Calculated properties

HSE12s gives HgIn2Se2Te2 (C2) a computed largest energy gap near the Fermi level of 1.265 eV and a computed HOMO-LUMO energy gap ΔEHL of 1.265 eV. vdW-DF3-opt1 predicts that ordered Sn0.125Ge0.875 (C2/m) has a density of states N(E) averaged over approximately EF ± 0.4 eV of 0.058 states/eV per atom. SG4 gives a (100) slab of Cu2InGaSe2Te2 (C2) (14.7 Å film) (remark: doubtful: it includes the strain energy of another functional's geometry) a surface energy per unit area of 0.6 J/m^2. rVV10 gives a nanosheet of YTeBr (Pmmn) (2 layers) a computed lowest direct band-gap energy E_dir of 1.379 eV.